Computed values

hexagonal Hf5Sn4 in P63/mcm by r2SCAN+rVV10, for the best-conducting or the mean polarisation (remark: above a zero of ε1 at 1.38 eV that is too damped to count) -> energy of the lowest plasmon for the best-conducting or the mean polarisation 16.62 eV
rhombohedral Y2ON in R-3m by r2SCAN meta-GGA -> volume 14.2 Å³/atom
tetragonal ErFe2B2 in I4/mmm by r2SCAN meta-GGA -> energy of formation -0.39 eV/atom
cubic Pb2Lu2O7 in Fd-3m by r2SCAN meta-GGA -> shear modulus 81 GPa, Young's modulus 208 GPa
orthorhombic BiMoO4 in Cmcm by vdW-DF3-opt2 -> volume 13.6 Å³/atom
Y3Sc2Al3O12 garnet by r2SCAN+rVV10 -> bulk modulus 175 GPa
Ir3Se8 in R-3 by optB86b-vdW -> net moment 0.00 μB/atom
orthorhombic LaAu in Pnma by r2SCAN, with independent particles -> film's extinction coefficient k at 193 nm 1.82, film's refractive index n at 193 nm 1.61
hexagonal Mn3Pt (30-31) in P63/mmc by r2SCAN meta-GGA -> surface energy 1.68 J/m2
rhombohedral Ba4ZrO6 in R-3c by HSE06 hybrid DFT -> lattice thermal conductivity in its best direction at 300 K by the Boltzmann equation in HSE06 2.42 W/(m K)
monoclinic CuF2 in P21/c by Boltzmann equation in the hybrid HSE06 -> share of the lattice thermal conductivity that is tunnelling between modes in HSE06 at 300 K 5.05 %, mean width of the phonons, as a share of their frequency, in HSE06 at 300 K 3.0 %
Sc3InS6 in I41/amd, temperature: 600, bands: hse06, carriers: electrons, doping: 19 by strained cells' levels (r2SCAN, without spin-orbit coupling) -> electrons' deformation potential 1.6 eV
spinel ZnGa2O4 by HSE06 hybrid DFT -> lattice thermal conductivity along a at 300 K by the Boltzmann equation in HSE06 23.32 W/(m K), lattice thermal conductivity along b at 300 K by the Boltzmann equation in HSE06 23.32 W/(m K), lattice thermal conductivity along c at 300 K by the Boltzmann equation in HSE06 23.32 W/(m K), free path beyond which half of the heat is carried at 300 K by the Boltzmann equation in HSE06 182.2 nm, mean lattice thermal conductivity with one isotope of each element at 300 K by the Boltzmann equation in HSE06 23.68 W/(m K), share of the heat-carrying phonons' scattering that is by four-phonon collisions at 300 K by the Boltzmann equation in HSE06 4.2 %; vs lab value: thermal conductivity 22.13 W/(m K) (spinel, single crystal, 298 K), thermal conductivity 22.1 W/(m K) (spinel, single crystal, 298 K)
hexagonal ScAlO3 in P63cm, temperature: 300 by DFT (PBEsol) -> lattice thermal conductivity along c at 300 K by the Boltzmann equation in PBEsol 17.39 W/(m K)
triclinic Na2Ti12O25 in P1 by HSE06 hybrid DFT -> theoretical band gap 4.58 eV
trigonal SrGeTeO6 in P312 by HSE06 hybrid DFT -> theoretical least direct gap 5.43 eV, theoretical band gap with spin-orbit coupling 5.25 eV, density 5.25 g/cm³, energy above competing phases -64 meV/atom
hexagonal InAlO3 in P63/mmc, temperature: 300, mass of: In, mass: 27.0 by Boltzmann equation in r2SCAN, with In's mass set to 27 -> share of the lattice thermal conductivity that is tunnelling between modes at 300 K by the Boltzmann equation in r2SCAN, with one element's mass changed 1.52 %, share of the heat-carrying phonons' scattering that is by four-phonon collisions at 300 K by the Boltzmann equation in r2SCAN, with one element's mass changed 2.8 %, free path beyond which half of the heat is carried at 300 K by the Boltzmann equation in r2SCAN, with one element's mass changed 38.5 nm, lattice thermal conductivity along a at 300 K by the Boltzmann equation in r2SCAN, with one element's mass changed 41.07 W/(m K), lattice thermal conductivity along b at 300 K by the Boltzmann equation in r2SCAN, with one element's mass changed 41.07 W/(m K), lattice thermal conductivity along c at 300 K by the Boltzmann equation in r2SCAN, with one element's mass changed 40.06 W/(m K)
PrZrIr in P4/nmm by r2SCAN meta-GGA -> energy of formation -0.73 eV/atom
YNi7O12 in Im-3 by r2SCAN meta-GGA -> net moment 0.35 μB/atom
hexagonal Mg5(AsO4)3F in P63/m by G0W0 from r2SCAN (with r2SCAN's spin-orbit coupling added) -> theoretical least direct gap by G0W0 with spin-orbit coupling 7.21 eV, theoretical excess of the least direct gap over the band gap by G0W0 with spin-orbit coupling 0.15 eV
tetragonal Cd3BeTe4 in I-42m, temperature: 300, bands: hse06, carriers: electrons, doping: 19 by AMSET (r2SCAN's bands fitted to HSE06's, with spin-orbit coupling) -> mobility of electrons at 300 K by AMSET 416 cm²/(V s), mobility of electrons at 300 K by AMSET along the second-best axis 424 cm²/(V s), share of polar phonons in the pure crystal's scattering of electrons at 300 K 97 %, rate at which polar phonons scatter electrons in the pure crystal at 300 K 29.9 per ps, mobility with 10¹⁹ electrons per cm³ at 300 K by AMSET 430 cm²/(V s), conductivity with 10¹⁹ electrons per cm³ at 300 K by AMSET 689 S/cm
orthorhombic CaCo2O4 in Pnma, temperature: 300, grain: 20 by Boltzmann equation in PET-MAD, on a structure that the potential relaxed and DFT didn't -> share of the lattice thermal conductivity that is tunnelling between modes at 300 K by the Boltzmann equation in a learned potential 2.00 %, share of the heat-carrying phonons' scattering that is by four-phonon collisions at 300 K by the Boltzmann equation in a learned potential 3.0 %, free path beyond which half of the heat is carried at 300 K by the Boltzmann equation in a learned potential 65.1 nm, lattice thermal conductivity along a at 300 K by the Boltzmann equation in a learned potential 16.99 W/(m K), lattice thermal conductivity along b at 300 K by the Boltzmann equation in a learned potential 47.32 W/(m K), lattice thermal conductivity along c at 300 K by the Boltzmann equation in a learned potential 19.88 W/(m K)
tetragonal Sr2ZnIrO6 in I4/m by r2SCAN meta-GGA -> volume 12.4 Å³/atom
Ti2Nb3Mo4 in P-3m1, (11-20) surface by r2SCAN+rVV10 -> work function 4.70 eV